Simulation summary

SrP (P-62m) by PBEsol → lowest zone-centre optic mode frequency (negative when imaginary) 104.8 cm-1, lattice thermal conductivity at room temperature, averaged over x, y and z 4.755 W/(m·K), phonon thermal conductivity perpendicular to the c-axis at room temperature 4.708 W/(m·K), c-axis phonon thermal conductivity κph at room temperature 4.848 W/(m·K), average lattice thermal conductivity of the isotopically pure crystal at room temperature 4.770 W/(m·K)
orthorhombic BaLaAuS₃ (Cmcm) by PBEsol → formation energy per atom -1.70 eV per atom
tetragonal NaMgAsO₄ (I-4), under 20 GPa by HSE06 → calculated Eg 6.16 eV
tetragonal In₃BN₂P₂ (P-4m2), (001) biaxial strain, ε = -0.75% by TM → D(E) averaged from about 0.2 eV below to about 0.2 eV above EF 0.128 states/eV per atom, strain energy 1.019 meV per atom, average in-plane stress (σxx + σyy)/2 (tensile > 0) -1.108 GPa